Computed values

1. atomic Cl adsorbed on hydroxylated wurtzite ZnO(10-10), with 3.0 terminal OH, 3.0 bridging OH and 3.0 H2O per nm², at an adsorbate coverage of 0.75 per square nanometre: r2SCAN+rVV10 minimum Cl-Zn distance between adsorbate Cl and surface Zn 2.68 Å, shortest O-H···Cl hydrogen bond length, from surface H to acceptor Cl 2.12 Å